formula, space group, case, functional, result
TlO3Br, R3m, -, GGA-PBEsol, effective mass of electrons 0.66 m_e
TiPo, P6_3/mmc, "(10-10) slab, 12.9 Å thin film", LDA, work function 3.9 eV